First-principles data

1. ordered Ga0.5Al0.5N (010) (Cm, #8), 7.9 Å film: PET-OMAD-S (machine-learned potential) γ_surf 2.09 J/m2
2. Cs2TeCl6 (111) (Fm-3m, #225), 17.4 Å film: PET-MAD-S 1.6 (machine-learned potential) γ_surf 0.09 J/m2
3. monoclinic InGaO3 (100) (C2/m, #12), 6.5 Å film: PBE γ_surf 0.37 J/m2
4. BaHg (110) (Pm-3m, #221), 11.6 Å film: PBE (remark: doubtful: it includes the strain energy of another functional's geometry) γ_surf 0.40 J/m2